[r²SCAN] Sr2Pt(OH)8 (P21/c, #14): average Bader volume of Sr = 16.7 Å^3, average Bader volume of Pt = 12.7 Å^3, average Bader volume of O = 14.9 Å^3, average Bader volume of H = 2.0 Å^3
[r²SCAN] HgZr4(PO4)6 (R-3, #148): mean atomic volume = 14.7 Å^3/atom
[r2SCAN+rVV10] AmICl (Pnma): N_v at 300 K = 2.1e+21 per cm³, energy separation to the next valence band of the same spin = 0.00 eV, ΔE to VB top of opposite spin = 2.64 eV
[HSE06] C14H16F2N2O3 (P-1, #2): calculated bandgap energy = 4.45 eV
[r²SCAN] Pt12In3Sn (P4/mmm, #123): absorptive part ε_2 of the interband dielectric function averaged from 800 to 2500 nm = 29
[r²SCAN] BaAu2Zn (Pnma, #62): unscreened Drude plasma frequency ħω_p = 3.61 eV, minimum Drude plasma frequency over polarization directions = 3.10 eV, lowest-energy plasmon = 8.12 eV, plasmonic quality factor −ε_1/ε_2 at 633 nm = 0.23, percentage of solar radiation absorbed by an opaque slab = 41 %, daylight transmittance of a 10 nm film = 32 %
[r²SCAN] Li2Sr2PuN4 (C2/m): electron effective mass along b = 0.40 m0
[HSE06] AgOsCl6 (P42/m, #84): calculated min. direct gap = 1.68 eV
[r²SCAN] FeBe4Si (F-43m): electron effective mass m* = 0.76 m0
[r²SCAN] YVRu2 (P4/mmm, #123): real part of the dielectric function at 633 nm = 6.1, ε″(633 nm) = 36
[r²SCAN] ZrRh2Zn (P4/mmm, #123): Zr 4d electron count per atom (filled states) = 2.9, normalized first moment of the occupied Zr 4d projected density of states about E_F = -3.13 eV, Rh 4d electron count per atom (filled states) = 8.5, normalized first moment of the occupied Rh 4d projected density of states about E_F = -2.82 eV, Zn 3d electron count per atom (filled states) = 10, normalized first moment of the occupied Zn 3d projected density of states about E_F = -7.33 eV
[r2SCAN+U] Cr2O5 (P212121): calculated bandgap energy = 0.52 eV